Simulation summary

Formula  Symmetry  System  Method  Remark  Surface energy σ [J/m2]  measured
B2 FeCo  -  (110) surface plane, 7.9 Å thick film  PET-OMat-S (machine-learned potential)  -  2.32  -
tetragonal In5AsSb4  I-4m2, no. 119  (100) surface plane, 9.3 Å thick film  r2SCAN meta-GGA  doubtful: it includes the strain energy of another functional's geometry  0.44  -
rock-salt NiH  -  (001) surface plane, 11.2 Å thick film  r2SCAN meta-GGA  doubtful: it includes the strain energy of another functional's geometry  1.46  -
monoclinic SnGeS2  Cm, no. 8  (010) surface plane, 7.9 Å thick film  DFT (PBE)  -  0.10  -
cubic Fe  Fm-3m, no. 225  (111) surface plane, 7.9 Å thick film  DFT (PBE)  doubtful  2.77  Fe (phase not stated): mean surface energy = 2.1 J/m² (generally measured just below melting point)
anatase TiO2  I41/amd, no. 141  (110) surface plane, 6.7 Å thick film  r2SCAN meta-GGA  doubtful: it includes the strain energy of another functional's geometry  1.54  TiO2 (anatase, I41/amd): mean surface energy = 0.7 J/m²
tetragonal GaAgS2  -  (110) surface plane, 10.2 Å thick film  r2SCAN meta-GGA  doubtful: it includes the strain energy of another functional's geometry  0.46  -
orthorhombic NiPtGeSi  Pmn21, no. 31  (100) surface plane, 5.4 Å thick film  SevenNet-0 (machine-learned potential)  -  1.02  -
MgTiO3  C2/m  (100) surface, 19.0 Å film  MACE-MPA-0 (machine-learned potential)  -  0.23  -
tetragonal strontium hafnium ruthenium oxide (Sr2HfRuO6)  I4/m, no. 87  (100) surface plane, 11.4 Å thick film  SevenNet-l3i5 (machine-learned potential)  -  1.09  -
tetragonal HfZrCu intermetallic  I4mm, no. 107  (100) surface plane, 4.7 Å thick film  r²SCAN+SOC  doubtful: it includes the strain energy of another functional's geometry  2.10  -
rhombohedral calcium thallium scandium nitride (CaTlScN2)  R3m, no. 160  (11-20) surface plane, 5.1 Å thick film  PET-OMAD-S (machine-learned potential)  -  1.39  -